DFT results

1. RuAl(110)/O-terminated α-quartz SiO$_{2}$(0001) coincidence interface with W substituted on Ru sites, one solute atom per 1.26 nm², matched at 10:6 surface cells, rotated by 0°, SiO2 strained by 1.1% and -1%: DFT (r2SCAN) (remark: not checked against measurements; an idealized interface, with no sites tried inside the SiO2; the partner has distorted; may not be fully relaxed; the host has moments that may be an artifact; the interface was relaxed in a higher electronic state; the conductor would break within itself first; the fracture surfaces are metastable; the bare oxygen-rich face may have a lower form) bulk-to-free-surface segregation energy of a substitutional solute, bulk RuAl to RuAl fracture surface (negative ⇒ segregation favoured) -2.33 eV